Simulation summary

GGA-PBE gives CsBaBr3 [Pnma] (no spin) a V/N of 43.3 Å³/atom.

r²SCAN gives Cs2ScTlH6 [Fm-3m] an E_form of -0.24 eV/atom.

r²SCAN gives Na2LiPO4 [Pc] a dE_g/dT near 300 K (fixed lattice, r2SCAN phonons) of -1.210 meV/K.

vdW-DF3-opt2 gives NdBiCuO4 [I4mm] (remark: 4f moments left out; the magnetic order is undecided) a net magnetic moment μ of 0.01 Bohr magnetons per atom.

GGA-PBE predicts that vacancy-ordered double perovskite Rb2PtBr6 has a V/N of 34.6 Å³/atom.

r2SCAN+rVV10 gives SmYN2 [R-3m] an E_form of -1.91 eV/atom.

r2SCAN+rVV10 gives Tl4Sb2Te5 [R-3m] a net magnetic moment μ of 0.00 Bohr magnetons per atom.

r²SCAN gives V2W2GeC3 [P-6m2] (remark: the magnetic order is undecided) a net magnetic moment μ of 0.00 Bohr magnetons per atom.